DFT results

| Crystal | Space group | Method | Result |
|---|---|---|---|
| Co<sub>4</sub>LaNi | P-6m2, hexagonal | DFT-r2SCAN | atomic volume 14.5 A^3/atom |
| CaSb<sub>2</sub>Te<sub>4</sub> | R-3m, rhombohedral | r2SCAN+rVV10 | elongation of the equilibrium crystal shape 1; flatness of the equilibrium crystal shape 2.61; Wulff area ratio A<sub>hkl</sub>/A<sub>total</sub> for the dominant form 57 %; weighted surface energy of the Wulff shape 0.27 J/m2; formation energy of a 5 nm nanoparticle -0.514 eV atom⁻¹; sphericity Ψ of the equilibrium particle shape 0.763 |